First-principles data

| Formula | System | Theory | Remark | Bader effective charge of silicon in the ground state [e] | Bader atomic charge q(Si) in the core-hole final state, hole charge counted [e] |
|---|---|---|---|---|---|
| surface of dried amorphous SiO2, with exposed Si atoms under strain and 1.4 free OH per square nanometre | surface Si atom (bonded to 3 O, and to F of the adsorbate; 1.5 Å below the adsorbate-free surface's top heavy atom) beside reacted HfF4 (split into F2Hf (on O) and 2 × F (on Si)), coverage 0.69 per nm² | r2SCAN on r2SCAN+rVV10 geometries | one small patch, and a learned potential made the glass; the surface is metastable, as it has a lower form; other products may be lower | 3.25 | 3.51 |